According to r²SCAN+rVV10, tin(IV) sulfide (SnS2) in P-3m1, trigonal (1T polytype, in tension along [10-10], other stresses relaxed) has a gap between the layers (at 0% tensile strain) of 3.029 Å, a gap between the layers (at 1% tensile strain) of 3.023 Å, a gap between the layers (at 2.5% tensile strain) of 3.006 Å, a gap between the layers (at 5% tensile strain) of 2.967 Å, a gap between the layers (at 7.5% tensile strain) of 2.922 Å and a gap between the layers (at 10% tensile strain) of 2.883 Å. At the r²SCAN+rVV10 level, tungsten disulphide (WS2) in P63/mmc, hexagonal (2H polytype, in tension along [10-10], other stresses relaxed) shows a gap between the layers (at 27.5% tensile strain) of 3.046 Å and a gap between the layers (at 30% tensile strain) of 3.038 Å.